Computed values

Formula  Space group  Functional  Remark  Formation enthalpy [eV atom⁻¹]  observed
Ba2CdB2O6  C2/m  DFT (r2SCAN)  -  -2.69  -
GaAl<sub>2</sub>N<sub>2</sub>P  P3m1, No. 156  DFT (r2SCAN)  -  -0.70  -
Na2LiSe3  Cm  DFT (PBEsol)  -  -0.79  -
Fr<sub>2</sub>CaH<sub>4</sub>  I4/mmm, No. 139  DFT (r2SCAN)  -  -0.41  -
Hg4MgS4Te  Imm2  hybrid DFT (HSE06)  -  -0.49  -
Ta2W3N5  P-6m2  optPBE-vdW  -  -0.59  -
Ca6HfSe8  Fm-3m  MACE-MPA-0 (machine-learned potential)  -  -1.90  -
Zn<sub>2</sub>SnO<sub>4</sub>  Cmmm, No. 65  MACE-MPA-0 (machine-learned potential)  -  -1.63  -
ordered Zr<sub>0.75</sub>Ti<sub>0.25</sub>Te<sub>2</sub>  R-3m, No. 166  r2SCAN+D3(BJ)  -  -0.98  -
Au2Ga2P2SbAs  P2  PET-OMAD-S (machine-learned potential)  -  -0.03  -
La<sub>4</sub>N<sub>2</sub>S<sub>2</sub>Se  C2/m, No. 12  hybrid DFT (HSE06)  -  -2.07  -
B3 TiN  -  TPSS  -  -1.44  TiN (NaCl type, Fm-3m): formation enthalpy -336 kJ/mol, or -1.74 eV/atom (298 K)
Co<sub>2</sub>CdGe<sub>2</sub>  P-3m1, No. 164  RPA@r2SCAN  -  0.10  -
PtAlF6  C2/m  DFT (r2SCAN)  doubtful: it includes the strain energy of another functional's geometry  -2.41  -
MgCdSi<sub>2</sub>As<sub>4</sub>  I-4, No. 82  mBEEF  -  -0.31  -
In<sub>2</sub>Ga<sub>2</sub>P<sub>3</sub>As  P-4m2, No. 115  PET-OMAD-S (machine-learned potential)  -  -0.27  -